DFT results

PtSn2 on an O-terminated diamond(111) substrate was studied in r2SCAN meta-GGA, where its energy per unit interface area equals -2.11 J m⁻².

tetragonal Cu2CdSnS4(001) with a tetragonal TiAlN2(001) [rock salt (100)] overlayer was studied in r²SCAN+rVV10, where its shortest interfacial contact distance equals 2.24 Å and its interface dipole barrier equals -2.29 eV.

Within r²SCAN+rVV10 with HSE06 band edges, a hexagonal Be(0001) contact to cubic SrTiO3(110) (remark: this method failed a lab check: a barrier's change between two metals on one substrate) is found to have an n-type barrier height of 0.10 eV and a p-type barrier height of 3.24 eV.

Within r²SCAN with HSE06 band edges, FeNi on GaN(0001) (remark: this method failed its lab check) is found to have an n-type barrier height of 1.27 eV and a p-type barrier height of 1.89 eV.

Within r²SCAN+rVV10, Cmcm TiSi2(021) on R-3m Bi(0001) is found to have a work of interfacial separation of 0.83 J m⁻², a shortest interfacial contact distance of 2.86 Å and a work function of TiSi2 minus that of Bi of 0.86 eV.

InxAl1−xAs (x = 0.4375)/In0.5625Al0.4375As0.625P0.375 (substrate: InP(001)) was studied in HSE06 + spin-orbit coupling, where its conduction band step from In0.4375Al0.5625As to In0.5625Al0.4375As0.625P0.375 equals -0.012 eV, its valence band step from In0.5625Al0.4375As0.625P0.375 to In0.4375Al0.5625As equals 0.055 eV, its calculated band gap Eg of In0.4375Al0.5625As equals 1.528 eV and its calculated band gap Eg of In0.5625Al0.4375As0.625P0.375 equals 1.572 eV.

hydrogen interstitial at the NiGe(101)/Ge(111) interface (at a coverage of 1.79 × 10¹⁴ atoms cm⁻²) was studied in HSE06 hybrid DFT (remark: an idealized interface; the same calculation in r2SCAN failed its lab check), where its ΔE (main interface site → interstitial site in Ge interior) equals 1.70 eV, its energy of an interstitial at the interface relative to the main interface site equals 0.00 eV and its interstitial energy in the NiGe interior with respect to the main interface site equals 0.69 eV.

tetragonal CdSiAs2(110) with a tetragonal AgGaS2(110) overlayer was studied in r²SCAN+rVV10, where its work of separation (WoS) equals 0.71 J m⁻², its shortest interfacial contact distance equals 2.21 Å and its interface dipole potential step equals 0.31 eV.

monoclinic SrBiO3(10-1) with a tetragonal TaAs(101) overlayer was studied in r²SCAN+rVV10, where its shortest interfacial contact distance equals 1.91 Å and its interface dipole barrier equals 0.58 eV.

P4/mmm TiAl(101) on P21/c Mg3P2O8(011) was studied in r²SCAN+rVV10 with HSE06 band edges (remark: this method failed a lab check: a barrier's change between two metals on one substrate), where its n-type barrier height equals 2.49 eV and its p-type barrier height equals 4.75 eV.

Fm-3m ErAs(100) on I4/mmm Bi2O2Se(103) was studied in r²SCAN+rVV10 (remark: this method failed a lab check: work of separation), where its work of interfacial separation equals 1.40 J m⁻².

P-62m TaN(10-11) on Cmce KO(111) was studied in r²SCAN+rVV10 (remark: this method failed a lab check: work of separation), where its work of interfacial separation equals 0.65 J m⁻².

Fm-3m NiSi2(110) on I41md TaAs(103) was studied in r²SCAN+rVV10, where its work of interfacial separation equals 1.65 J m⁻², its shortest interfacial contact distance equals 2.27 Å and its work function of NiSi2 minus that of TaAs equals -0.19 eV.

crystalline Ti3Zn on a-ZrO2 was studied in r2SCAN meta-GGA (remark: a learned potential made the glass; this method failed its lab check), where its EWF equals 3.674 eV.

the Li3PO4(110)/W(110) interface was studied in r²SCAN+rVV10, where its interfacial distance equals 2.37 Å.

I4/mcm Zr2Ni(110) on P63/mmc BN(0001) was studied in r²SCAN+rVV10 (remark: this method failed a lab check: work of separation), where its work of interfacial separation equals 0.69 J m⁻².